Sr5IrSnN2 [P4/mmm], neutral N vacancy (VN), 36-atom simulation cell, with respect to the elemental phases by r2SCAN+D3(BJ) (remark: not the ground state) => defect formation energy 2.6 eV
CeNiB4 [I4/mmm], neutral Ce vacancy (VCe) (20-fold site), 24-atom simulation cell, with respect to the elemental phases by SevenNet-0 (machine-learned potential) => defect formation energy 4.9 eV
PdAl4Si [I41/amd], neutral Si vacancy (VSi), 48-atom simulation cell, with respect to the elemental phases by DFT (r2SCAN) => defect formation energy 1.0 eV
SnZnGe2O6 [R3], neutral O vacancy (VO) (2-fold site), 40-atom simulation cell, with respect to the elemental phases by DFT (r2SCAN) (remark: doubtful: a label or description may not fit the structure that was computed) => defect formation energy 2.1 eV
MgZn6Ga2 [Immm], neutral Ga interstitial, 27-atom cell, from the pure elements by DFT (r2SCAN) => defect formation energy 0.3 eV
Hf2Pt9Bi [P4/mmm], neutral Pt-on-Hf antisite, 24-atom cell, from the pure elements by DFT (r2SCAN) => defect formation energy 4.4 eV
Ag2P2O7 [C2/m], neutral O vacancy (site 2 of 3), 33-atom cell, from the pure elements by hybrid DFT (HSE06) (remark: doubtful: it includes the strain energy of another functional's geometry) => defect formation energy 2.2 eV
ZrTiCSe [P-6m2], neutral Zr self-interstitial (Zr_i), 32-atom simulation cell, with respect to the elemental phases by OFR2 (remark: doubtful: it includes the strain energy of another functional's geometry) => defect formation energy 7.9 eV